Computed values

1. TiAg (space group R-3m): PBEsol+SOC density of states within about 0.4 eV of the Fermi energy 1.237 states/eV per atom